Calculated properties

Formula; Symmetry; Case; Method; Strain energy Es [meV atom⁻¹]; Average of the two in-plane principal stresses (tension taken as positive) [GPa]
SrCu2O3; Cmmm; -1% biaxial strain in the (001) plane; SevenNet-l3i5 (machine-learned potential); 3.094; -3.693